Computed values

Sr2Au6Ge (space group Fm-3m)
functional: PET-MAD-S 1.6 (machine-learned potential)
bulk modulus B_0: 73 GPa

In2CS (space group I-42d), +1.5% uniaxial strain along [110]
functional: MACE-MPA-0 (machine-learned potential)
atomic volume: 20.9 Å³/atom

GaAlPAs (space group Pmm2)
functional: QSGW
calculated E_g: 2.11 eV

3R graphite (C), uniaxial strain ∥ [11-20]: +1%
functional: r2SCAN
spectral reflectance at 589 nm: 27.31 %
index of refraction n for 589 nm light: 2.517
imaginary part of the refractive index at 589 nm: 1.217
index of refraction n for 193 nm light: 0.842
imaginary part of the refractive index at 193 nm: 0.606
experiment: unstrained C (diamond, Fd-3m): refractive index = 2.42 (at 514.5 nm)

Hf2MoCo6Al3 (space group P4/mmm)
functional: MACE-MPA-0 (machine-learned potential)
remark: doubtful: it relaxed to a cell whose proportions differ from the given one's by over 8%
atomic volume: 13.3 Å³/atom

C12H30I4N2 (space group C2/m), at 3 GPa
functional: HLE17
m_e*: 2.68 m_0

In5AlN4Sb2 (space group Pmm2)
functional: PET-OMat-S (machine-learned potential)
atomic volume: 20.1 Å³/atom

AgCuHgSnSe4 (space group Aem2)
functional: SevenNet-0 (machine-learned potential)
S-wave velocity of the polycrystalline material: 1.141 km/s
elastic Debye temperature θ_D: 127.5 K

Na2ScRuO6 (space group P4/mmm), ordered, space group P4/mmm, 33% unlike pairs
functional: PBEsol
net magnetic moment μ: 0.03 μB/atom

Mg2CuAlS4 (space group I-42m)
functional: PBEsol
atomic volume: 20.2 Å³/atom

Nb6Cr2Sn (space group Imm2), +1.5% biaxial strain parallel to (001)
functional: PBEsol
atomic volume: 16.7 Å³/atom

CeZnCd (space group P-62m)
functional: PBEsol
density of states within about 0.2 eV of the Fermi energy: 3.125 states/eV per atom
DOS spin polarization near E_F: 65.85 %
maximum local spin moment: 0.471 μB

Ca5P8 (space group C2/m), +2% biaxial strain parallel to (001)
functional: DSH
calculated minimum direct band gap: 2.087 eV

LiAg2TaSe4 (space group I-4), -1.5% uniaxial strain along [100]
functional: r2SCAN
calculated E_g: 1.39 eV

Ga8N4P2SbAs (space group Cm)
functional: HSEsol
calculated E_g: 0.00 eV

MnMoAs2 (space group Pmn2_1), parallel spins
functional: LDA
net magnetic moment μ: 0.63 μB/atom

Fe2Pt2PdNi2 (space group C2/m), uniaxial strain ∥ [001]: +1%
functional: r2SCAN
density of states within about 0.2 eV of the Fermi energy: 0.750 states/eV per atom
DOS spin polarization near E_F: -66.06 %
maximum local spin moment: 3.151 μB

K2AgAuS2 (space group P-6m2)
functional: HSE06
E_f: -0.71 eV per atom

ordered In0.5Ga0.5Se (space group P4_2/m)
functional: PBEsol
atomic volume: 34.8 Å³/atom

TaPd5Zn4 (space group P4/mmm)
functional: PBEsol
density of states within about 0.2 eV of the Fermi energy: 0.324 states/eV per atom
Hill-averaged shear modulus G_H: 71.86 GPa
Young's modulus E in the Hill approximation: 190.0 GPa
C11: 294.0 GPa
C12: 96.65 GPa
C13: 151.6 GPa

MgIr2Ge2 (space group Pmmn)
functional: r2SCAN
density of states within about 0.2 eV of the Fermi energy: 0.290 states/eV per atom

RbSbSeTe (space group R3m), lattice fixed to that of KSbSeTe
functional: HSE06
average nearest-neighbor distance ⟨d_NN⟩: 3.043 Å
average distance from the Rb site to its 6 nearest neighbors: 3.461 Å

Mg2HgBeTe4 (space group P3m1)
functional: PBEsol
threshold energy for strong absorption (10 per micrometer): 2.234 eV
spectral reflectance at 589 nm: 28.83 %
index of refraction n for 589 nm light: 3.285
imaginary part of the refractive index at 589 nm: 0.317
index of refraction n for 193 nm light: 1.312
imaginary part of the refractive index at 193 nm: 2.325

CO2 (space group Pbcn)
functional: HSE06+D3
cell parameter a: 4.866 Å
unit-cell parameter b: 6.423 Å
c: 5.954 Å
ρ_calc: 1.571 g/cm3
average nearest-neighbor distance ⟨d_NN⟩: 1.162 Å
minimum distance from O to its nearest neighbors: 1.162 Å
experiment: CO2 (solid, Pa-3): density = 1.565 g/cm³ (193 K)